DFT results

With r²SCAN ΔSCF on r²SCAN+rVV10 geometries, we obtain for a Sn atom (in C6H18N3Sn; bonded to 3 N, and to Ge of the surface) of the adsorbed product of the step Ge-H* + Sn(NMe2)4 → Ge-Sn(NMe2)3* + HNMe2 on H–Ge(100)(2×1) with one Ge–H bond per dimer atom (at a coverage of 0.78/nm²) (remark: not checked against measurements; the product may have lower forms) a Sn 3d5/2 core-level binding-energy shift relative to Sn with 4 N neighbours in gaseous TDMASn of -1.35 eV, an initial-state part of the Sn 3d5/2 shift (relative to Sn bonded to 4 N in gaseous Sn(NMe2)4) of 0.33 eV and a final-state (screening) part of the Sn 3d5/2 shift (relative to Sn bonded to 4 N in gaseous Sn(NMe2)4) of -1.68 eV.
With r²SCAN ΔSCF on r²SCAN+rVV10 geometries, we obtain for a Sn atom (in C2H8NOSn; bonded to O and N, and to 3 O of the surface) of the adsorbed product of the step (O)2Sn(NMe2)2* + H2O → (O)2Sn(NMe2)(OH)* + HNMe2 (earlier: Sn(NMe2)4 binds at O-H and loses NMe2 as HNMe2, then the grafted group loses NMe2 as HNMe2 to another O-H) on rutile SnO2(110) bearing terminal and bridging OH at 4.7 and 4.7 nm⁻² respectively (at a coverage of 0.78/nm²) (remark: not checked against measurements; one NMe2 had taken a further hydrogen beforehand, which the equation doesn't show; the product may have lower forms) a Sn 3d5/2 core-level binding-energy shift relative to Sn with 4 N neighbours in gaseous TDMASn of 1.05 eV, an initial-state part of the Sn 3d5/2 shift (relative to Sn bonded to 4 N in gaseous Sn(NMe2)4) of 1.74 eV and a final-state (screening) part of the Sn 3d5/2 shift (relative to Sn bonded to 4 N in gaseous Sn(NMe2)4) of -0.69 eV.